{"compound": "24R-silicon carbide", "system": "Cu_{Si} (site 5 of 8), doped with 12.5% copper", "method": "r2SCAN meta-GGA", "lattice parameter a [Å]": 3.077, "unit cell dimension c [Å]": 61.12, "⟨d⟩ from the doped site to its 4 NNs [Å]": 1.973, "change in cell volume per atom [%]": 1.024}